Calculations on Sc2MnCo2Sn (No. 164) with v2-sregTM yield a density of states within about 0.2 eV of the Fermi level of 0.416 states/eV per atom, a spin polarisation near the Fermi level of 28.74 % and a largest spin moment on one atom of 3.263 μB.
With DFT (PBEsol), we obtain for RaPbWO6 (No. 149) a shear modulus (Hill average) of 26.43 GPa, a Young's modulus (Hill average) of 70.94 GPa, an elastic constant C11 of 159.5 GPa, an elastic constant C12 of 98.08 GPa and an elastic constant C13 of 42.33 GPa.
With HSEsol, we obtain for Cr2Mn3Al (No. 123) an elastic constant C33 of 505.9 GPa, an elastic constant C44 of 167.2 GPa, a Poisson's ratio (Hill average) of 0.229, a longitudinal speed of sound in a polycrystal of 8.315 km/s, a transverse speed of sound in a polycrystal of 4.928 km/s and an elastic Debye temperature of 735.1 K.
With hybrid DFT (HSE06), we obtain for ordered BeSn0.5Si0.5P2 (No. 82) (+3% biaxial strain in the (001) plane) a calculated smallest direct gap of 1.882 eV.
With hybrid DFT (HSE06), we obtain for CdHfAs2 (R-3m) an energy of formation of -0.54 eV/atom.
With DFT (r2SCAN), we obtain for ScGaN2 (P4mm) a volume of 10.5 Å³/atom.
With vdW-DF-cx, we obtain for BaAuZn2 (No. 166) an energy of formation of -0.36 eV/atom.
With vdW-DF3-opt1, we obtain for Mo5Si (No. 65) a volume of 14.9 Å³/atom.